amorphous InGaZnO4, O atom (bonded to 3 In and 1 Zn; 3.52 Å from the defect) at interstitial H (charge -1; as a hydroxyl; nearest metals Zn at 2.6 Å, Zn at 2.7 Å, In at 2.7 Å, Ga at 3.1 Å and Ga at 3.3 Å) | r²SCAN (remark: such values missed their lab check; a learned potential made the glass; metals trap two of the electrons, and in HSE06 such forms are almost never as stable as charge +1; includes a lasting rearrangement of the glass) | quadrupole coupling C_Q of ¹⁷O: 2.00 MHz | field-gradient asymmetry η: 0.42